Calculated properties

* Si(100)(2×1) with two Cl atoms per dimer (one on each Si), etch step (*Si)2(*SiCl)SiCl + CF3(g) → (*Si)2SiCl(CF3) + *SiCl• (CF3• breaking the Si-Si dimer bond), in-plane cell area of 1.18 nm²: r2SCAN+rVV10 newly formed Si–C bond distance in the product state 1.98 Å